DFT results

Task: estimate the r2SCAN result for the (100) surface of LaRuIrGa2 in I-4m2, No. 119 (film thickness 4.4 Å) (remark: doubtful: it includes the strain energy of another functional's geometry).
Answer: E_surf 1.59 J/m^2